DFT results

Task: estimate the DFT (PBEsol) result for a neutral In-on-As antisite defect (site 5 of 5) in In3Ga2As5 (Cm) (30-atom supercell, elemental reference states).
Answer: formation energy 1.81 eV